{"formula": "InGaZnO₄ with an amorphous structure", "case": "O atom (bonded to 2 In, 1 Ga and 1 Zn; 3.25 Å from the defect) at interstitial H (charge +1; as a hydroxyl; nearest metals Ga at 2.5 Å, Zn at 2.5 Å, Zn at 2.7 Å, Ga at 2.7 Å and Ga at 2.8 Å)", "xc": "DFT-r2SCAN", "remark": "such values missed their lab check; a learned potential made the glass; includes a lasting rearrangement of the glass", "¹⁷O quadrupolar coupling constant C_Q [MHz]": -2.36, "EFG tensor asymmetry": 0.81}